| formula | space group | system | theory | remark | result |
|---|---|---|---|---|---|
| ordered Rb1.5Na0.5AuP | Pm | - | PBEsol+D3(BJ) | - | hole conductivity effective mass (directional harmonic mean) 1.249 mₑ |
| C6H18SSi2 | C2/c | at 2 GPa | r2SCAN+D3(BJ) | doubtful | hole conductivity effective mass (directional harmonic mean) 3.169 mₑ |
| Mg2CdS2Te | Cmc2_1 | +3% biaxial strain in the (001) plane | GGA-PBEsol | doubtful | hole conductivity effective mass (directional harmonic mean) 1.301 mₑ |
| triclinic BiNbO4 | - | +1% biaxial strain in the (010) plane | GGA-PBEsol | - | hole conductivity effective mass (directional harmonic mean) 1.385 mₑ; energy difference ΔE with respect to the unstrained lattice 1.376 meV per atom; mean in-plane stress (negative in compression) 1.776 GPa |
| C9H5F3MoO3 | P1 | at 8 GPa | HSE06+D3(BJ) | doubtful | hole conductivity effective mass (directional harmonic mean) 4.405 mₑ |
| C4H6N4O3S2 | P-1 | -0.5% biaxial strain in the (100) plane | LDA | doubtful | hole conductivity effective mass (directional harmonic mean) 5.601 mₑ |
| Ti4N2O5 | I4cm | on the lattice of Zr4N2O5 | r²SCAN | - | hole conductivity effective mass (directional harmonic mean) 1.733 mₑ |
| orthorhombic MgSiN2 | Pna2_1 | +0.8% uniaxial strain along [001] | mBJ | - | hole conductivity effective mass (directional harmonic mean) 1.686 mₑ |